First-principles data

At the HSE06-D3(BJ)//r²SCAN+rVV10 with a CCSD(T) cluster correction level, the reaction O-Cu(dmap)* + H2O → O-Cu(OH)* + Hdmap (co-reactant's ligand exchange; following O-H* + Cu(dmap)2 → O-Cu(dmap)* + Hdmap; the grafted Cu is bonded to one O and one OH of the surface; dmap = 1-dimethylamino-2-propoxo) on α-cristobalite SiO$_{2}$(101) with 4.9 single Si-OH groups per nm² (1.63 nm² simulation cell) (remark: r2SCAN+rVV10 missed its lab check on barriers; the reference surface relaxed to a lower form) shows an energy barrier measured from the adsorbed state of 1.02 eV, a ΔE$_{TS}$ with reactants at infinite separation as reference of 0.30 eV and a reverse activation energy from the adsorbed products of 0.34 eV.

At the HSE06-D3(BJ)//r²SCAN+rVV10 level, the etch step (*Ge)GeH3 → *GeH + GeH2(g) (GeH2 leaving; once the site has reacted with 2 H2) on Ge(111):H (1 H per top Ge) (lateral cell size: 1.25 nm²) (remark: r2SCAN+rVV10 missed its lab check on barriers; a lower path may exist; the products lie above the transition state; the saddle covers only part of the step) shows an activation energy E$_{a}$ of 1.58 eV and an overall reaction barrier, taken as the greatest climb from any state to a later one on the energy profile including desorption of 2.03 eV.